DFT results

## ordered GeS₀.₅Se₀.₅, isolated sheet, +2% uniaxial strain along a shortest lattice vector
LDA results
energy relative to the unstrained cell: 1.735 meV/atom
uniaxial stress, positive in tension: 0.741 N/m

## alpha-Si₃N₄ [P31c], +1.5% shear strain between [11-20] and [0001]
GGA-PBE results
energy relative to the unstrained cell: 0.936 meV/atom
shear stress: 1.871 GPa

## CrO₃ [Ama2], -1.5% uniaxial strain along [001]
PBE+D3(BJ) results
energy relative to the unstrained cell: 0.343 meV/atom
uniaxial stress, positive in tension: -0.295 GPa

## BiSbS₃, isolated sheet, +0.8% biaxial strain in its plane
GGA-PBEsol results
energy relative to the unstrained cell: 0.460 meV/atom
mean in-plane stress, positive in tension: 0.505 N/m

## KNaGeF₆ [F4̄3m], -1% biaxial strain in the (001) plane
GGA-PBEsol results
energy relative to the unstrained cell: 1.215 meV/atom
mean in-plane stress, positive in tension: -0.890 GPa

## Na₃PaF₈ [I4/mmm], +1.2% uniaxial strain along [001]
r²SCAN results
energy relative to the unstrained cell: 0.554 meV/atom
uniaxial stress, positive in tension: 1.111 GPa

## CdHg₅Te₆ [P31m], +2.25% shear strain between [1-100] and [0001]
MACE-MPA-0 (machine-learned potential) results
energy relative to the unstrained cell: 0.651 meV/atom
shear stress: 0.252 GPa

## epsilon-In₂S₃, +2.4% biaxial strain in the (0001) plane
revPBE+D3 results
energy relative to the unstrained cell: 10.41 meV/atom
mean in-plane stress, positive in tension: 3.109 GPa